Calculated properties

[r²SCAN] MnPb4Se2Te3 in I4mm (remark: not the ground state): mean atomic volume = 31.1 Å³ per atom
[EAM (force field)] intermetallic Ta2Mo5 in R-3m: mean atomic volume = 16.2 Å³ per atom